DFT results

At the r2SCAN meta-GGA level, VRu3 [P63/mmc] shows a mean Bader charge on vanadium atoms of 1.16 e and a mean Bader charge on ruthenium atoms of -0.39 e.